DFT results

GaAl₃As₃Bi (Pmm2); MS1 (remark: doubtful); m_h* (harmonic average over directions): 0.161 mₑ
TlCdBiCl₆ (P312); r2SCAN; m_h* (harmonic average over directions): 1.952 mₑ
Al3GaC2O2 (Fmm2); SCAN+rVV10 (remark: doubtful); m_h* (harmonic average over directions): 0.584 mₑ
ordered Ga₀.₅Al₀.₅P₀.₅Sb₀.₅ (R3m); r2SCAN; m_h* (harmonic average over directions): 0.170 mₑ